crystal, case, theory, remark, initial-state O 1s core-level binding energy shift relative to the O average in the defect-free film [eV], initial-state chemical shift of the O 1s XPS binding energy from the same atom's defect-free value [eV]
reduced-density amorphous InGaZnO4 (ρ = 4.75 g cm⁻³), "O atom (bonded to 2 In and 1 Ga; to 3 In and 1 Ga without the defect; 2.63 Å from the defect) at an O vacancy holding two H (charge 0; as two H on metals; the missing O was bonded to 2 In, 1 Ga and 1 Zn; nearest metals In at 2.0 Å, Ga at 2.3 Å, In at 2.5 Å, Zn at 2.5 Å and Zn at 3.4 Å)", r2SCAN, not checked against measurements; a learned potential made the glass; with the core hole its sign may differ, 0.12, -0.47